We ran r2SCANh on Y2H4Te in P-3m1, #164 and found that its calculated least direct gap is 1.26 eV, its density is 5.31 g/cm³ and its energy above competing phases is 181 meV/atom.
We ran r2SCAN meta-GGA on LiInO2 in R-3m, #166 and found that its shear modulus is 50 GPa and its Young's modulus is 130 GPa.
We ran r2SCAN+rVV10 on NaCN in Imm2 and found that its density is 1.75 g/cm³, its energy above competing phases is 210 meV/atom and its cohesive energy is 4.84 eV/atom. In the lab, NaCN (Fm-3m) shows a density of 1.596 g/cm³.
When Rb3Mg2HgBi3 in Cmme, #67 is calculated with r2SCAN+rVV10, the states at Fermi level is 0.00 per eV per atom.
We ran r2SCAN+rVV10 on Cs3P7 in Cm, #8 and found that its energy of formation is -0.51 eV/atom.
When KYCo2O6 in P4/mmm, #123 is calculated with r2SCAN meta-GGA, the density is 5.43 g/cm³, the cohesive energy is 4.96 eV/atom and the states at Fermi level is 0.30 per eV per atom.
We ran r2SCAN meta-GGA on Hf5Ga4 in P63/mcm, #193 and found that its density is 11.57 g/cm³, its energy above competing phases is 58 meV/atom, its cohesive energy is 5.30 eV/atom and its states at Fermi level is 0.85 per eV per atom.
When HfMnAs in P4/nmm, #129 is calculated with r2SCAN meta-GGA, the volume is 15.8 Å³/atom.
We ran r2SCAN meta-GGA on CsMn2F5 in I422 and found that its energy of formation is -2.79 eV/atom.
We ran PBEsol+DMFT at 600 K with a fixed double counting on MnFe2As3 in P63/mcm, #193 (double counting: fixed, kelvin: 600) and found that its magnetic ions' share of the states at the poorer edge of the gap by DMFT, taken as 0 if there is no gap or a wide band sets it is 0.0 %.
We ran r2SCAN meta-GGA on Zr2PbC MAX phase and found that its volume is 18.7 Å³/atom.
We ran DFT (PBE) on CaBe2P2 in P-3m1, #164 and found that its net moment is 0.00 μB/atom.